DFT results

La(CN2)F (Cmcm) by r2SCAN+rVV10 → formation energy -1.9 eV/atom